With r2SCAN+rVV10, we obtain for Ta2NbSe2S4 (space group Cm) a plasma frequency ωp of 0.46 eV, a √⟨v_F²⟩ of 0.94 ×10⁵ m/s, a bulk resistivity × electron mean free path of 258 ×10⁻¹⁶ Ω m², a ħω_p,min of 0.20 eV, a largest principal value of ωp of 0.59 eV and a resistivity–mean free path product along the best axis of 144 ×10⁻¹⁶ Ω m². With r²SCAN, we obtain for Mn2Ni3Ga (space group P-3m1) a formation energy per atom of -0.34 eV per atom. Calculations on LuOF (space group P21/c) with r²SCAN yield a Lu 5d electron count per atom (filled states) of 1.1, a VBM-referenced center of mass of the occupied Lu 5d partial DOS of -3.00 eV, a Lu 4f electron count per atom (filled states) of 14, a VBM-referenced center of mass of the occupied Lu 4f partial DOS of -1.59 eV, an O 2p electron count per atom (filled states) of 4.9 and a VBM-referenced center of mass of the occupied O 2p partial DOS of -1.79 eV. Calculations on Ce2CuMnS5 (space group Cmc2_1) with r²SCAN yield a formation energy per atom of -1.64 eV per atom. Calculations on K2ThCl8 (space group C2/m) with r2SCAN+rVV10 yield an average electron effective mass of 35.00 mₑ. Calculations on Na2Cr2O7 (sodium dichromate(VI)) (space group P-1) with r²SCAN yield a bulk modulus K of 24 GPa. With r²SCAN, we obtain for Rh2VAl (space group P4/mmm) a DOS at the Fermi level of 0.45 per eV per atom. With HSE, we obtain for Sr2BN2Br (space group R-3m) a theoretical direct band gap of 4.02 eV and a theoretical band gap with SOC of 3.54 eV. Calculations on Sr3Cr2ZrO9 (space group C2) with r2SCAN+U yield a minimum chromium–oxygen bond distance d_min of 1.87 Å, a minimum zirconium–oxygen bond distance d_min of 2.04 Å and a minimum strontium–oxygen bond distance d_min of 2.68 Å. With r2SCAN+rVV10, we obtain for La2BiSb4 (space group P-4m2) a formation energy per atom of -0.81 eV per atom. Calculations on Fe2RuGe (space group F-43m) with r²SCAN yield a formation energy per atom of -0.11 eV per atom. Calculations on BaSr11 (space group P4/mmm) with r²SCAN yield an average atomic basin volume of barium from Bader analysis of 51.9 Å³ and an average atomic basin volume of strontium from Bader analysis of 58.8 Å³. With r2SCAN+rVV10, we obtain for Tl2AgUS4 (space group P2/m) a net magnetic moment μ of 0.12 μB/atom. Calculations on CH6O8P2Pu (space group P2_1/c) with r2SCAN+rVV10 yield a Nv at 300 K of 7.3e+20 per cm³, a spacing between the uppermost valence band and the next one of like spin of 0.00 eV and an energy separation between the spin-up and spin-down valence-band maxima of 0.62 eV. Calculations on Rb2GeCl6 (space group Fm-3m) with r2SCAN+rVV10 yield a VBM-referenced center of mass of the occupied Cl 3p partial DOS of -1.46 eV. With r²SCAN, we obtain for Fe3Rh4Zn (space group Pmmm) a minimum iron–rhodium bond distance d_min of 2.55 Å and a minimum rhodium–zinc bond distance d_min of 2.59 Å.